{"compound": "Zr3TiWSi3", "space_group": "P-6c2", "system": "neutral Ti-on-W antisite, 32-atom cell, from the pure elements", "method": "PET-OMat-S (machine-learned potential)", "E_form [eV]": -1.01}
{"compound": "ZrFe4P2", "space_group": "P42/mnm", "system": "neutral Fe_Zr, 28-atom supercell, elemental reference states", "method": "HSE06", "remark": "doubtful: it includes the strain energy of another functional's geometry", "E_form [eV]": 3.28}
{"compound": "InGa4NAs4", "space_group": "Cm", "system": "neutral As_Ga (site 4 of 4), 30-atom supercell, elemental reference states", "method": "PBEsol", "remark": "doubtful", "E_form [eV]": 2.13}
{"compound": "FeAlSi", "space_group": "I4mm", "system": "neutral Fe_Si, 27-atom supercell, elemental reference states", "method": "PBEsol", "E_form [eV]": 0.11}
{"compound": "Ba4SeTe3", "space_group": "Cmmm", "system": "neutral Ba vacancy (next to 2 Se and 4 Te), 32-atom cell, from the pure elements", "method": "LDA", "remark": "doubtful: it includes the strain energy of another functional's geometry", "E_form [eV]": 6.42}
{"compound": "ZnBi2F12", "system": "neutral Va_F (site 1 of 6) in a sheet, 30-atom supercell, elemental reference states", "method": "r2SCAN", "remark": "doubtful: it includes the strain energy of another functional's geometry", "E_form [eV]": 2.09}
{"compound": "MgZr3Rh4", "space_group": "R-3m", "system": "neutral Mg_Rh (14-fold site), 32-atom supercell, elemental reference states", "method": "PET-OMAD-S (machine-learned potential)", "E_form [eV]": 1.92}
{"compound": "LaOs4As12", "space_group": "Im-3", "system": "neutral As_Os, 34-atom supercell, elemental reference states", "method": "PBEsol", "E_form [eV]": 2.10}
{"compound": "ordered AlAs0.4Sb0.6", "space_group": "Cm", "system": "neutral Va_Al (site 2 of 5), 70-atom supercell, elemental reference states", "method": "PBEsol", "E_form [eV]": 3.26}
{"compound": "AcCN2F", "space_group": "P21/m", "system": "neutral F vacancy, 40-atom cell, from the pure elements", "method": "r2SCAN", "E_form [eV]": 6.56}
{"compound": "B4PAsSb2", "space_group": "I-42m", "system": "neutral Va_Sb, 32-atom supercell, elemental reference states", "method": "MACE-MPA-0 (machine-learned potential)", "E_form [eV]": 2.51}
{"compound": "Ti4InSbN2", "space_group": "P-6m2", "system": "neutral N interstitial, 32-atom cell, from the pure elements", "method": "PBEsol", "E_form [eV]": 0.17}